| Crystal | Case | Method | Remark | Change in the average O 1s − Ga 2p binding energy difference relative to crystalline β-Ga$_{2}$O$_{3}$ [eV] | Shift in the average binding-energy separation (O 1s minus Zn 2p) with respect to crystalline ZnO [eV] |
|---|---|---|---|---|---|
| amorphous ternary oxide containing gallium and zinc in a mole ratio of 1 to 5 | non-defective cell, melt-quench realization 6 | HSE06 ΔSCF on r2SCAN geometries | such values missed their lab check; a learned potential made the glass | -0.25 | -0.41 |